Computed values

[PET-OMat-S (machine-learned potential)] WNbTe4 (P-6m2), As_Te defect (next to 3 W), substituted fraction x = 1/16 (remark: doubtful: it includes the strain energy of another functional's geometry): energy of substitution = 0.6 eV
[RPBE] NiPd2Co (Pmm2), (110) slab, 8.5 Å thick film: DOS near EF (about ±0.2 eV) = 1.179 states/eV per atom, spin polarization near the Fermi level = -73.19 %, maximum local spin moment = 2.014 μB